Computed values

KNiRhCl6 (No. 149) by PBEsol+SOC → highest spin moment of any atom 1.411 Bohr magnetons, maximum absolute site-resolved orbital moment m_orb 0.127 Bohr magnetons
Sb3S2 (No. 139) by optB88-vdW → mean atomic volume 26 Å³/atom
BaCrMoO6 (No. 8), same cell size and shape as CaCrMoO6 by r2SCAN-L → calculated band gap 0.0 eV
HoSe (No. 139), uniaxial strain ∥ [100]: +2% by PBEsol+SOC → N(E) within ~0.4 eV of E_F 2.392 states/eV per atom, highest spin moment of any atom 3.261 Bohr magnetons, maximum absolute site-resolved orbital moment m_orb 3.925 Bohr magnetons
Cd4SnS5 (R-3m) by LDA (remark: doubtful: the reference from which the result counts may be unsound) → ΔH_f -0.6 eV/atom
Zn4Sn2S3Se3 (No. 8) by HSE06@PBE → calculated band gap 1.3 eV
CB4Cl6O (No. 160), pressure: 0.5 GPa by optB88-vdW (remark: doubtful) → reciprocal of the direction-averaged inverse hole effective mass 6.403 mₑ
La2Pt2Pd4B (I4/mmm), -1% biaxial strain in the (001) plane by r²SCAN → unit-cell parameter a 6.008 Å, lattice constant c 8.673 Å, mass per unit volume 11.72 g cm⁻³, avg. NN distance r_NN 2.366 Å, min. La–1NN distance 3.004 Å, largest La–ligand distance in the first coordination shell 3.037 Å
CaAgSe2 (No. 123) by TPSS → mean atomic volume 24 Å³/atom
N (Immm), at 3 GPa by TASK → median optical transition energy E_med 12.36 eV
Ba3SrMn2O6 (No. 5) by LDA → N(E) within ~0.4 eV of E_F 0.193 states/eV per atom, spin polarization near the Fermi level -29.46 %, highest spin moment of any atom 3.149 Bohr magnetons
MnH2 (No. 139) by MS-B86bl (remark: not the ground state) → N(E) within ~0.4 eV of E_F 0.367 states/eV per atom, highest spin moment of any atom 3.182 Bohr magnetons
Ta3WO6 (R3) by PET-OMAD-S (machine-learned potential) (remark: without LO-TO splitting) → highest optical phonon frequency at Γ 634 1/cm
In2Ti2O7 (C2/m), -1% biaxial strain in the (001) plane by PBEsol → elastic strain energy 1.939 meV/atom, average in-plane stress (tensile positive) -2.091 GPa
Co4P4Se3S (No. 146) by PET-OMat-S (machine-learned potential) → elastic constant C44 123.1 GPa, isotropic Poisson ratio (VRH) 0.198, speed of sound (longitudinal, polycrystalline) 6.753 km s⁻¹, polycrystalline transverse sound velocity 4.144 km s⁻¹, Debye temperature derived from elastic moduli 561.7 K
Y2PtZn (No. 123) by HSE06 → mean atomic volume 22 Å³/atom